First-principles data

[r2SCAN+rVV10] freestanding Hf0.5Zr0.5O2 membrane with (001) faces and 6 cation layers, derived from the antipolar orthorhombic Pbca polymorph, indexed on a 10.0 × 5.2 × 5.1 Å cell, Hf and Zr in alternate planes, bare, doped with 2 La for Hf and 1 O vacancy per 53 Å² cell, dopants in the middle layers (remark: not checked against measurements; the doped film is only metastable): solution energy (hexagonal La2O3 consumed, monoclinic HfO2 formed) = 0.441 eV per La, magnitude of the doping-induced change in the vacuum-level step = 0.55 eV